Compound  Space group  Case  Functional  Remark  Largest spin moment on one atom [μB]
Ba₄FeBi₃O₁₂  Im3̄m  -  HSE12  -  4.165
Y3MoO6  R-3  -  DFT (r2SCAN)  -  1.987
Sc15SnO24  C2  -  MGGAC  -  0.409
MgPb₂Se₃  P3̄m1  neutral Pb-on-Se antisite (Pb(Se)) (site 4 of 4), 48-atom cell  mTASK  -  0.519
GdRuO₄(0 0 1) surface  P2₁/c  10.8 Å film  MS-B86bl  not the ground state; doubtful  6.817
NiCuF₆(112̄0) surface  R3̄  9.7 Å film  HSEsol  -  2.196
ZnVF₅  C2/c  -  r2SCAN+D3(BJ)-ATM  -  1.631
S₄O₁₅I₂  P1  Se substituting for I (Se(I)) (site 1 of 2), 16.7% Se  r2SCAN+rVV10  doubtful: differences from other cells or methods may come from unequal k-meshes, smearings or other settings  0.262